SevenNet-l3i5 (machine-learned potential) predicts that K4NiPtSe4 [Cm] (remark: without LO-TO splitting) has a highest-frequency Γ mode without LO–TO splitting of 220 cm^-1.
PET-MAD-S 1.6 (machine-learned potential) gives Sc2Ge3 [Immm] (remark: without LO-TO splitting) a highest-frequency Γ mode without LO–TO splitting of 284 cm^-1.
SevenNet-l3i5 (machine-learned potential) predicts that LaPt4CuGa2 [C2/m] (remark: without LO-TO splitting) has a highest-frequency Γ mode without LO–TO splitting of 182 cm^-1.
optPBE-vdW gives Na2PtS2 [Immm] (remark: without LO-TO splitting) a highest-frequency Γ mode without LO–TO splitting of 336 cm^-1.